Simulation summary

We ran r²SCAN on stannite-type CuZn2GaSe4 and found that its density is 5.41 g/cm³, its energy above competing phases is 4 meV/atom and its cohesive energy is 3.18 eV/atom.
When triclinic In2TeS5 [#1] is calculated with r2SCAN+rVV10, the density is 3.89 g/cm³, the energy above competing phases is 114 meV/atom and the cohesive energy is 3.27 eV/atom.
We ran r²SCAN on Ba3V2O7 [I4/mmm] and found that its density is 6.28 g/cm³, its energy above competing phases is 55 meV/atom and its cohesive energy is 5.89 eV/atom.
When hexagonal Li8GeO6 [#185] is calculated with r²SCAN, the density is 2.69 g/cm³, the energy above competing phases is 4 meV/atom and the cohesive energy is 4.31 eV/atom.
We ran r²SCAN on Ca2Pt3Sn5 [Cmc21] and found that its density is 9.49 g/cm³, its energy above competing phases is -35 meV/atom, its cohesive energy is 4.52 eV/atom and its states at Fermi level is 0.25 per eV per atom.
We ran r2SCAN+rVV10 on rhombohedral Mg2Ni3Sn2 [#160] and found that its density is 6.94 g/cm³, its energy above competing phases is -26 meV/atom, its cohesive energy is 3.90 eV/atom and its states at Fermi level is 0.49 per eV per atom.
When orthorhombic BaLaCu10 [#47] is calculated with r²SCAN, the density is 7.84 g/cm³, the energy above competing phases is 40 meV/atom, the cohesive energy is 3.79 eV/atom and the states at Fermi level is 0.48 per eV per atom.
When tetragonal Ce5Si3 [#140] is calculated with r²SCAN, the density is 6.52 g/cm³, the energy above competing phases is -23 meV/atom, the cohesive energy is 4.87 eV/atom and the states at Fermi level is 1.16 per eV per atom. Measurements on Ce5Si3 (I4/mcm) find a density of 6.079 g/cm³ (X-ray).
When monoclinic Be2Si2AsP3 [#5] is calculated with r2SCAN+rVV10, the density is 2.93 g/cm³, the energy above competing phases is 4 meV/atom and the cohesive energy is 4.31 eV/atom.
When monoclinic Ti3Nb2C4 [#12] is calculated with r²SCAN, the density is 5.98 g/cm³, the energy above competing phases is 7 meV/atom, the cohesive energy is 7.24 eV/atom and the states at Fermi level is 0.31 per eV per atom.
When triclinic Ag3V2O8 [#2] is calculated with r2SCAN+U, the density is 5.28 g/cm³ and the energy above competing phases is 47 meV/atom.
We ran r²SCAN on rhombohedral Dy2Cr2Fe12Al3 [#166] and found that its density is 7.40 g/cm³, its energy above competing phases is 141 meV/atom and its states at Fermi level is 0.66 per eV per atom.
We ran r²SCAN on cubic W2Fe21C6 [#225] and found that its density is 9.24 g/cm³, its energy above competing phases is 162 meV/atom, its cohesive energy is 5.37 eV/atom and its states at Fermi level is 0.58 per eV per atom.
When trigonal HfTaN [#156] is calculated with r²SCAN, the density is 14.50 g/cm³, the energy above competing phases is 78 meV/atom, the cohesive energy is 7.57 eV/atom and the states at Fermi level is 0.20 per eV per atom.
We ran r2SCAN+rVV10 on orthorhombic AgInSeS [#24] and found that its density is 5.37 g/cm³, its energy above competing phases is 5 meV/atom and its cohesive energy is 3.41 eV/atom.
When chalcopyrite MgSiP2 [#122] is calculated with r2SCAN+rVV10, the density is 2.29 g/cm³, the energy above competing phases is -78 meV/atom and the cohesive energy is 3.95 eV/atom. Experimentally, it has a density of 2.296 g/cm³ (chalcopyrite, X-ray).
We ran GGA-PBEsol on monoclinic Y2CoSi2 [#12] and found that its density is 5.33 g/cm³, its energy above competing phases is 20 meV/atom and its states at Fermi level is 0.93 per eV per atom.
When tetragonal KInSe2 [#122] is calculated with r²SCAN, the density is 3.95 g/cm³, the energy above competing phases is 36 meV/atom and the cohesive energy is 3.16 eV/atom.
We ran r²SCAN on MgCdSe2 [Pna21] and found that its density is 4.46 g/cm³, its energy above competing phases is 1 meV/atom and its cohesive energy is 3.08 eV/atom.
We ran r2SCAN+rVV10 on tetragonal AgInTe2 [#122] and found that its density is 5.93 g/cm³, its energy above competing phases is -20 meV/atom and its cohesive energy is 3.03 eV/atom. Experimentally, it has a density of 6.12 g/cm³ (chalcopyrite, X-ray) and a cohesive energy of 2.68 eV per atom (heat of atomization).
When YPdAl [Pnma] is calculated with r²SCAN, the density is 6.21 g/cm³, the energy above competing phases is -47 meV/atom, the cohesive energy is 4.85 eV/atom and the states at Fermi level is 0.44 per eV per atom.
We ran r²SCAN on tetragonal Co2Ni4Cu [#139] and found that its density is 9.25 g/cm³, its energy above competing phases is 24 meV/atom, its cohesive energy is 4.56 eV/atom and its states at Fermi level is 0.77 per eV per atom.
We ran r²SCAN on monoclinic CsHgTl [#12] and found that its density is 7.32 g/cm³, its energy above competing phases is 27 meV/atom, its cohesive energy is 1.28 eV/atom and its states at Fermi level is 0.55 per eV per atom.
We ran r²SCAN on orthorhombic Mn2Pd5Cu [#65] and found that its density is 10.13 g/cm³, its energy above competing phases is 14 meV/atom, its cohesive energy is 4.22 eV/atom and its states at Fermi level is 0.49 per eV per atom.
When cubic YTh3 [#221] is calculated with r²SCAN, the density is 10.08 g/cm³, the energy above competing phases is 62 meV/atom, the cohesive energy is 5.42 eV/atom and the states at Fermi level is 1.36 per eV per atom.
When PbBiO2I [I4mm] is calculated with r²SCAN, the density is 8.42 g/cm³, the energy above competing phases is 17 meV/atom and the cohesive energy is 3.62 eV/atom.
We ran r²SCAN on orthorhombic CaRhIn [#62] and found that its density is 6.55 g/cm³, its energy above competing phases is -13 meV/atom, its cohesive energy is 3.92 eV/atom and its states at Fermi level is 0.51 per eV per atom.
We ran r²SCAN on tetragonal UAlGe2 [#123] and found that its density is 8.97 g/cm³, its energy above competing phases is -25 meV/atom, its cohesive energy is 4.56 eV/atom and its states at Fermi level is 0.61 per eV per atom.
When monoclinic TlAgHgSe3 [#8] is calculated with r2SCAN+rVV10, the density is 7.20 g/cm³, the energy above competing phases is 35 meV/atom, the cohesive energy is 2.61 eV/atom and the states at Fermi level is 0.02 per eV per atom.
We ran r2SCAN+U on monoclinic Pr2NiTiO6 [#14] and found that its density is 6.67 g/cm³ and its energy above competing phases is -31 meV/atom.
When trigonal La2Pd6Zn [#164] is calculated with r²SCAN, the density is 9.57 g/cm³, the energy above competing phases is 19 meV/atom, the cohesive energy is 4.57 eV/atom and the states at Fermi level is 0.26 per eV per atom.
When orthorhombic Nd3CuO [#63] is calculated with r²SCAN, the density is 7.47 g/cm³, the energy above competing phases is 21 meV/atom and the states at Fermi level is 0.72 per eV per atom.